## clean (0001) facet of Ru, reaction Hf(NEtMe)4 → C12H31HfN4* + H* (by C-H scission; Hf(NEtMe)4 = tetrakis(ethylmethylamido)hafnium) at a full inhibitor layer of butanethiol (bound by BuSH → C4H9S* + ½ H2; 5.7 per nm²), less one molecule per cell,, at a gas pressure of 10 Pa, in a 1.57 nm² simulation cell
transition-state theory on rev-vdW-DF2//r²SCAN+rVV10 results
remark: not checked against measurements; assumes that the H is carried off; with estimated vibrations
log10 of the net rate per site in s⁻¹, ignoring competing reactions (150 °C): -23.4
log10 of the net rate per site in s⁻¹, ignoring competing reactions (250 °C): -20.3
log10 of the net rate per site in s⁻¹, ignoring competing reactions (350 °C): -18.1